Computed values

At the r²SCAN level, rhombohedral K2NiF6 in R-3m shows a mass per unit volume of 3.34 g/cc, a formation energy ΔEcp relative to the most competing phases of 9 meV/atom and a crystal binding energy relative to isolated atoms of 3.75 eV/atom.

Measurements on SrO2 (tetragonal, I4/mmm) find a density of 4.71 g/cm³ (X-ray density). According to r²SCAN, orthorhombic SrO2 in Immm has a mass per unit volume of 4.35 g/cc, a formation energy ΔEcp relative to the most competing phases of 23 meV/atom and a crystal binding energy relative to isolated atoms of 4.57 eV/atom.

According to r²SCAN, CuZn2GaTe4 in I-42m has a mass per unit volume of 5.76 g/cc, a formation energy ΔEcp relative to the most competing phases of 5 meV/atom and a crystal binding energy relative to isolated atoms of 2.79 eV/atom.

According to r²SCAN, Rb4SnO4 in P-421c has a mass per unit volume of 4.38 g/cc and a crystal binding energy relative to isolated atoms of 3.54 eV/atom.

At the r2SCAN+rVV10 level, orthorhombic Na2HgCl4 in Cmmm shows a mass per unit volume of 3.78 g/cc, a formation energy ΔEcp relative to the most competing phases of 12 meV/atom and a crystal binding energy relative to isolated atoms of 2.76 eV/atom.

At the r²SCAN level, Sc3ZrC3N in Pm-3m shows a mass per unit volume of 4.57 g/cc, a crystal binding energy relative to isolated atoms of 6.58 eV/atom and a total DOS at the Fermi energy of 0.52 per eV per atom.

According to r²SCAN, monoclinic Pd19Pt2Au6O30 in C2/m has a mass per unit volume of 9.18 g/cc, a formation energy ΔEcp relative to the most competing phases of 39 meV/atom, a crystal binding energy relative to isolated atoms of 3.86 eV/atom and a total DOS at the Fermi energy of 0.19 per eV per atom.

At the r2SCAN+rVV10 level, monoclinic BiScS3 in P2_1/m shows a mass per unit volume of 4.77 g/cc and a crystal binding energy relative to isolated atoms of 4.48 eV/atom.

When SeS (phase not stated) is measured, the density is 3.29 g/cm³. At the r2SCAN+rVV10 level, tetragonal SeS in P4/nmm shows a mass per unit volume of 3.74 g/cc, a crystal binding energy relative to isolated atoms of 2.68 eV/atom and a total DOS at the Fermi energy of 0.329 per eV per atom.

According to r2SCAN+rVV10, cubic LiMg4Cu4Ge4 in P-43m has a mass per unit volume of 5.21 g/cc, a formation energy ΔEcp relative to the most competing phases of 49 meV/atom, a crystal binding energy relative to isolated atoms of 3.39 eV/atom and a total DOS at the Fermi energy of 0.28 per eV per atom.

In experiments on WS2 (C7, P63/mmc), the density is 7.5 g/cm³. In experiments on WS2 (P63/mmc), the cohesive energy is 5.78 eV per atom. According to r2SCAN+rVV10, WS2 in Pnnm has a mass per unit volume of 8.12 g/cc, a formation energy ΔEcp relative to the most competing phases of 389 meV/atom, a crystal binding energy relative to isolated atoms of 5.38 eV/atom and a total DOS at the Fermi energy of 0.44 per eV per atom.

According to r²SCAN, monoclinic YGeSbTe4 in P2_1/m has a mass per unit volume of 5.66 g/cc, a formation energy ΔEcp relative to the most competing phases of 35 meV/atom and a crystal binding energy relative to isolated atoms of 3.44 eV/atom.

According to r²SCAN, Bi2Se2S in R-3m has a mass per unit volume of 6.91 g/cc, a formation energy ΔEcp relative to the most competing phases of -3 meV/atom and a crystal binding energy relative to isolated atoms of 2.95 eV/atom.

According to r2SCAN+rVV10, CuTeSeBr in P21/c has a mass per unit volume of 5.46 g/cc, a formation energy ΔEcp relative to the most competing phases of -23 meV/atom and a crystal binding energy relative to isolated atoms of 2.97 eV/atom.

According to r²SCAN, orthorhombic Sr6MgNiAg4 in Amm2 has a mass per unit volume of 4.52 g/cc, a formation energy ΔEcp relative to the most competing phases of 63 meV/atom, a crystal binding energy relative to isolated atoms of 2.54 eV/atom and a total DOS at the Fermi energy of 0.63 per eV per atom.

According to r²SCAN, rhombohedral SrGe3Si4 in R-3m has a mass per unit volume of 3.86 g/cc, a formation energy ΔEcp relative to the most competing phases of 39 meV/atom, a crystal binding energy relative to isolated atoms of 4.19 eV/atom and a total DOS at the Fermi energy of 0.04 per eV per atom.